DFT results

Mn3C2 (R-3c) was studied in DFT (LDA), where its magnetization M equals 1.05 μB/atom.